DFT results

We ran DFT-PBEsol on hexagonal Ru3LaAs2 (P6/mmm) (+0.8% equibiaxial strain in (0001)) and found that its length of lattice vector a is 5.700 Å, its cell parameter along the c axis is 3.680 Å, its mass density is 9.495 g/cm^3, its average nearest-neighbor distance is 2.605 Å, its smallest first-neighbour distance of lanthanum is 3.291 Å and its longest La–X distance (X = first-shell neighbor) is 3.680 Å.